| formula | space group | system | functional | remark | shortest C–Ge interatomic distance [Å] | k_stretch(C–Ge) for the nearest Ge [eV/Å²] | C–Ge distance (2nd to 3rd nearest Ge atoms) [Å] | C–Ge stretching force constant for the 2nd to 3rd nearest Ge atoms [eV/Å²] |
|---|---|---|---|---|---|---|---|---|
| diamond-cubic germanium | #227 | carbon interstitial defect, +1 charge state with 1 unpaired e⁻ | HSE06 | rough, as its electronic state depends on the k-points | 1.86 | 18.4 | 1.96 | 10.8 |